[G0W0@HSE06 with spin-orbit coupling] CaPb2SnTe2Se2 (P4/mmm), start: HSE06: G₀W₀ margin of the topological class = 0.26 eV, E_inv (G0W0, negative for inverted bands) = -0.55 eV, lasting inversion energy E_inv at the G_0W_0 level = -0.26 eV
[DFT-r2SCAN] TaBeB(0001) (P63/mmc, No. 194): surface energy σ = 4.0 J/m²
[DFT-r2SCAN] Ni3Ge2 (R-3m, No. 166): bulk modulus = 163 GPa
[DFT-r2SCAN] K14AgBiO4(PO4)4(120) (P1, No. 1) (remark: may be polar): surface energy σ = 0.4 J/m²